| formula | symmetry | functional | result |
|---|---|---|---|
| Hf6AuSb2 | P-62m | r2SCAN | ρλ along the worst axis 75.7 ×10⁻¹⁶ Ω m² |
| CuTa2Se5 | Cmcm | r2SCAN+rVV10 | ρλ along the worst axis 569 ×10⁻¹⁶ Ω m² |
| SrCaF5 | P4/mmm | r2SCAN | ρλ along the worst axis 300 ×10⁻¹⁶ Ω m²; degree of transport spin polarisation -100 % |
| Sc₄HfZr₃ | C2/m | r2SCAN | ρλ along the worst axis 14.2 ×10⁻¹⁶ Ω m²; degree of transport spin polarisation -6 % |